DFT results

With r²SCAN+rVV10, we obtain for antipolar orthorhombic Pbca HfO2 with a calcium cation fraction of 3.12% and a compensating oxygen-vacancy concentration of 1.56% of O sites (lattice-matched to the polar phase's (111) plane under 0% biaxial strain, own minimum-energy orientation, cation disorder from a single Hf31CaO63 SQS) an effective coordination number of Ca of 6.0, a mean bond length of Ca of 2.302 Å, an effective coordination number of Hf of 6.7, a mean bond length of Hf of 2.132 Å, an effective coordination number of O of 3.4 and a mean bond length of O of 2.133 Å.